Simulation summary

With LAK on r2SCAN geometries, we obtain for an O atom (of a hydroxyl; neighbours Ga at 1.94 Å (which has 5 O), In at 2.22 Å (6 O), In at 2.53 Å (6 O); H at 0.999 Å; 1.0 Å from the defect) at interstitial H (charge -1; as a hydroxyl; nearest metals In at 2.5 Å, Ga at 2.6 Å, In at 2.8 Å, In at 2.8 Å and Zn at 2.9 Å) in low-density non-crystalline InGaZnO4 (mass density 5.53 g/cm³) (remark: such values missed their lab check; a learned potential made the glass; it may ionize in a larger cell; metals trap two of the electrons, and in HSE06 such forms are almost never as stable as charge +1) a quadrupole coupling C_Q of ¹⁷O of -5.00 MHz and a field-gradient asymmetry η of 0.43.